DFT results

Formula; Space group; Case; Functional; Remark; Result
Ni2SnSb; R-3m, rhombohedral; keeping the Au2SnSb lattice; MS-PBEl; -; "density of states within about 0.2 eV of the Fermi energy 0.717 states/eV per atom; average vF 5.181 10⁵ m/s"
NiSe; R-3m; -; HSE06; -; "density of states within about 0.2 eV of the Fermi energy 0.556 states/eV per atom; average vF 5.551 10⁵ m/s"
LaTaNbPt2; I-4m2, tetragonal; -; SCAN; -; density of states within about 0.2 eV of the Fermi energy 1.228 states/eV per atom
Bi2Te3-type In2Te3; -; +1.2% uniaxial strain parallel to [0001]; r2SCAN-L; -; density of states within about 0.2 eV of the Fermi energy 0.267 states/eV per atom
MgScYAl; F-43m, cubic; -; MS1; -; "density of states within about 0.2 eV of the Fermi energy 0.552 states/eV per atom; average vF 3.778 10⁵ m/s"
Ir2InCd; P4/mmm, tetragonal; -; r2SCAN; -; "density of states within about 0.2 eV of the Fermi energy 0.267 states/eV per atom; average vF 8.702 10⁵ m/s"
Sn3Si7; Imm2; -; r2SCAN; -; density of states within about 0.2 eV of the Fermi energy 0.077 states/eV per atom
AuInSn; P63mc, hexagonal; -; r2SCAN; -; "density of states within about 0.2 eV of the Fermi energy 0.418 states/eV per atom; direction-averaged Drude plasma frequency 7.058 eV; ωp (basal plane) 7.335 eV; c-axis Drude plasma frequency 6.468 eV; ρ × λ (directional average) 10.32 10⁻¹⁶ Ω m²; bulk resistivity × MFP, basal plane 9.847 10⁻¹⁶ Ω m²"
SrAg2Sn2; I4/mmm, tetragonal; -; r2SCAN; -; "density of states within about 0.2 eV of the Fermi energy 0.324 states/eV per atom; direction-averaged Drude plasma frequency 5.435 eV; ωp (basal plane) 4.831 eV; c-axis Drude plasma frequency 6.476 eV; ρ × λ (directional average) 16.37 10⁻¹⁶ Ω m²; bulk resistivity × MFP, basal plane 19.94 10⁻¹⁶ Ω m²"
TiNi2; Cmcm, orthorhombic; +2% [010] uniaxial strain, lateral dimensions fixed; HSE06; doubtful: the average over energy may be far from the value at the Fermi level itself, and can even change the other way; density of states within about 0.2 eV of the Fermi energy 0.551 states/eV per atom
Rh2NiCu4; I4/mmm, tetragonal; keeping the Rh2NiZn4 lattice; HSE06; -; "density of states within about 0.2 eV of the Fermi energy 0.450 states/eV per atom; electron spin polarization in an energy window around EF -45.20 %; maximum local spin moment 0.976 μB"
Ga2Al2BSb5; R3m, rhombohedral; -; LDA; -; density of states within about 0.2 eV of the Fermi energy 0.035 states/eV per atom
Cd4Al; Immm, orthorhombic; -; LDA; doubtful; density of states within about 0.2 eV of the Fermi energy 0.310 states/eV per atom
Sc3NiZn2; P4/mmm; -; PBEsol; -; "density of states within about 0.2 eV of the Fermi energy 0.776 states/eV per atom; modulus of rigidity (Hill average) 43.09 GPa; Hill Young's modulus EH 112.0 GPa; second-order elastic constant C11 132.2 GPa; second-order elastic constant C12 78.21 GPa; second-order elastic constant C13 75.06 GPa"
Ti2Nb2VN5; P3m1, trigonal; -; rSCAN; -; density of states within about 0.2 eV of the Fermi energy 0.493 states/eV per atom
SrNi2As2; I4/mmm; +1.5% biaxial strain in the (100) plane; HSE12s; -; "density of states within about 0.2 eV of the Fermi energy 0.361 states/eV per atom; E_strain 3.918 meV per atom; avg. in-plane stress (+ = tension) 2.250 GPa"
Ge6SiC; R3m, rhombohedral; +1% [0001] uniaxial strain, lateral dimensions fixed; r2SCAN+rVV10; -; "density of states within about 0.2 eV of the Fermi energy 0.059 states/eV per atom; E_strain 1.256 meV per atom; longitudinal stress in uniaxial tension (+) or compression (−) 2.033 GPa"
Sc4Sb3S; Cmmm, orthorhombic; keeping the Sc4As3S lattice; rMS-RPBEl; -; density of states within about 0.2 eV of the Fermi energy 0.288 states/eV per atom
CuGeAsTe; R3m, rhombohedral; -; PBEsol; -; "density of states within about 0.2 eV of the Fermi energy 0.287 states/eV per atom; average vF 4.595 10⁵ m/s; modulus of rigidity (Hill average) 18.76 GPa; Hill Young's modulus EH 51.31 GPa; second-order elastic constant C11 86.08 GPa; second-order elastic constant C12 61.39 GPa"
Hg4SSe2Te; P4/mmm; -; BLYP; -; density of states within about 0.2 eV of the Fermi energy 0.643 states/eV per atom
V2CGe MAX phase; -; at p = 3 GPa; revTPSS; -; density of states within about 0.2 eV of the Fermi energy 0.624 states/eV per atom
marcasite-type RuN2; -; +3% uniaxial strain parallel to [001]; PBEsol; doubtful: the average over energy may be far from the value at the Fermi level itself, and can even change the other way; density of states within about 0.2 eV of the Fermi energy 0.440 states/eV per atom
TaWS4; P-6m2; -; AM05; -; density of states within about 0.2 eV of the Fermi energy 0.389 states/eV per atom
SrAg5; F-43m; on the lattice of LaAg5; mBEEF; -; density of states within about 0.2 eV of the Fermi energy 0.455 states/eV per atom
SrBa2Zn2Ga2; R-3m, rhombohedral; -; r2SCAN; -; density of states within about 0.2 eV of the Fermi energy 0.770 states/eV per atom
AlB2-type ZrB2; P6/mmm, hexagonal; -; AM05; -; density of states within about 0.2 eV of the Fermi energy 0.105 states/eV per atom
ScZr4Ga; Cmmm, orthorhombic; -; PBEsol; -; "density of states within about 0.2 eV of the Fermi energy 1.085 states/eV per atom; modulus of rigidity (Hill average) 20.34 GPa; Hill Young's modulus EH 56.76 GPa; Poisson's ratio (Voigt–Reuss–Hill average) 0.396; polycrystalline longitudinal elastic wave velocity vl 4.295 km/s; S-wave velocity of the polycrystalline material 1.786 km/s"
RhPd2Sn; P4/mmm, tetragonal; -; HSEsol; -; "density of states within about 0.2 eV of the Fermi energy 0.641 states/eV per atom; average vF 3.943 10⁵ m/s"
black P; Cmce; -2.25% uniaxial strain along [100]; rVV10; -; "density of states within about 0.2 eV of the Fermi energy 0.027 states/eV per atom; E_strain 5.245 meV per atom; longitudinal stress in uniaxial tension (+) or compression (−) -3.724 GPa"
TaWMo2N4; P-3m1, trigonal; at p = 12 GPa; r2SCAN; -; density of states within about 0.2 eV of the Fermi energy 0.307 states/eV per atom
LaCu2Zn3; P6/mmm, hexagonal; -; PBEsol; -; "density of states within about 0.2 eV of the Fermi energy 0.488 states/eV per atom; modulus of rigidity (Hill average) 46.37 GPa; Hill Young's modulus EH 120.0 GPa; second-order elastic constant C11 150.5 GPa; second-order elastic constant C12 66.33 GPa; second-order elastic constant C13 67.86 GPa"
Zr2BiSb; R3m; -0.75% uniaxial strain along [0001]; r2SCAN+SOC; -; "density of states within about 0.2 eV of the Fermi energy 0.288 states/eV per atom; average vF 2.821 10⁵ m/s"